compound  symmetry  method  hole mass (harmonic mean over directions) [m_e]
GaAl$_7$P$_2$As$_6$  No. 6  r2SCAN  0.279